First-principles data

| compound | symmetry | case | functional | remark | isotropic ⁷⁵As hyperfine coupling a [MHz] | axial ⁷⁵As hyperfine coupling b (A∥ = a + 2b) [MHz] |
|---|---|---|---|---|---|---|
| zinc-blende GaAs | F-43m | Ga on As's site next to interstitial H, charge 0, spin 1/2, about Cs symmetry, nucleus: As with 4 Ga at 2.43 to 2.46 Å, 3.87 Å from the atom with the most spin | PBEsol on HSE06 geometries | the isotropic part lacks core polarization; in a test radical the isotropic part was over 25% off the all-electron value | 31.6 | 20.4 |